First-principles data

compound & symmetry & case & functional & remark & result \\
\hline
La8GeP3Te4 & R-3m & - & DFT-r2SCAN & - & cell length a 8.812 Å; lattice parameter c 22.35 Å \\
MnCo2Ga3 & P4/mmm & - & PET-OMat-S (machine-learned potential) & - & Hill shear modulus 65.91 GPa; E_VRH 171.4 GPa; elastic stiffness constant C11 238.5 GPa; elastic stiffness constant C12 82.65 GPa; elastic stiffness constant C13 120.5 GPa; elastic stiffness constant C33 168.5 GPa \\
Ba2AgB2S6 & C2/m & - & TM & - & mean atomic volume 22.5 Å3/atom \\
ordered In0.2Al0.8P0.2Sb0.8 & I-4 & - & DFT-HSE06 & - & calculated bandgap energy 1.79 eV \\
LaScPd2Ga2 & - & (10-10) film, ~12 Å thick, outermost Ga replaced by Zn & DFT-PBEsol & - & density of electronic states g(E) within roughly 0.2 eV on either side of the Fermi level 0.680 states/eV per atom \\
Ca8Sb5Te & I-4 & neutral missing Sb atom (site 2 of 2), 28-atom simulation cell, with respect to the elemental phases & DFT-PBEsol & - & formation energy 1.68 eV \\
SrAgVTe3 & P2_1/m & - & DFT-r2SCAN & - & ΔEf -0.87 eV/atom \\
ordered In0.4Al0.4Ga0.2P0.8As0.2 & Imm2 & - & DFT-r2SCAN & doubtful & electron band mass 0.38 m_e \\
Ba2Au5As3 & P-4m2 & - & HSEsol & - & density of electronic states g(E) within roughly 0.4 eV on either side of the Fermi level 0.263 states/eV per atom \\
MgCdZnSe3 & P63mc & - & DFT-HSE06 & - & cell length a 4.193 Å; lattice parameter c 20.62 Å; volumetric mass density 4.644 g/cm³; average nearest-neighbor distance 2.538 Å; shortest interatomic distance 2.471 Å \\
ordered Zr0.5Ti0.5C & R-3m & (11-20) slab, thickness t = 4.8 Å & DFT-r2SCAN & - & average nearest-neighbor distance 2.169 Å; film thickness measured between the outermost atomic centers 3.144 Å; shortest interatomic distance 2.131 Å \\
TaMo7Ga4C4 & Aem2 & pair in the far arrangement & DFT-r2SCAN & - & density of electronic states g(E) within roughly 0.4 eV on either side of the Fermi level 0.545 states/eV per atom; pair binding energy (negative = bound) 0.013 eV \\